Compound, Space group, System, Theory, Result
NbCo2Zn, "Fm-3m, no. 225", -, r2SCAN, lowest optical phonon at the zone centre (negative if imaginary) 211.0 cm⁻¹
Sn2PtS4Se2, "P3m1, no. 156", -, HSE06+D3(BJ), lowest optical phonon at the zone centre (negative if imaginary) 29.47 cm⁻¹
Hg2SnSiP4, "I-4, no. 82", -, PBEsol, lowest optical phonon at the zone centre (negative if imaginary) 38.91 cm⁻¹
Ca2RhNiZn, "Imm2, no. 44", at a pressure of 6 GPa, PBEsol, lowest optical phonon at the zone centre (negative if imaginary) 115.5 cm⁻¹
LiCd2AlSe4, "I-4, no. 82", at a pressure of 2 GPa, r2SCAN, lowest optical phonon at the zone centre (negative if imaginary) 48.42 cm⁻¹; mean electronic relative permittivity 5.445; long-wavelength refractive index (mean over directions) 2.333; birefringence (extraordinary less ordinary index) -0.036
ZrGe, "Cmcm, no. 63", (001)-plane biaxial strain: +3%, HSE06, lowest optical phonon at the zone centre (negative if imaginary) 91.06 cm⁻¹
MnFe2Si3, "Cmmm, no. 65", in the MnFe2Ge3 lattice, PBEsol, lowest optical phonon at the zone centre (negative if imaginary) 186.2 cm⁻¹
Hg4Zn2S3Se3, "P3m1, no. 156", (0001)-plane biaxial strain: -0.75%, r2SCAN, lowest optical phonon at the zone centre (negative if imaginary) 14.85 cm⁻¹
InB5P6, "R3, no. 146", -, r2SCAN, lowest optical phonon at the zone centre (negative if imaginary) 132.0 cm⁻¹
Ba2PdO4, "Cmmm, no. 65", -, SevenNet-l3i5 (machine-learned potential), lowest optical phonon at the zone centre (negative if imaginary) 66.85 cm⁻¹
Co7Au, Fm-3m, -, MACE-MPA-0 (machine-learned potential), lowest optical phonon at the zone centre (negative if imaginary) 74.07 cm⁻¹
InAl5As6, "P3m1, no. 156", -, r2SCAN, lowest optical phonon at the zone centre (negative if imaginary) 38.38 cm⁻¹; mean lattice thermal conductivity at 300 K 32.53 W/(m K); lattice thermal conductivity across the c axis at 300 K 41.55 W/(m K); mean lattice thermal conductivity at 300 K with a single isotope of each element 32.55 W/(m K)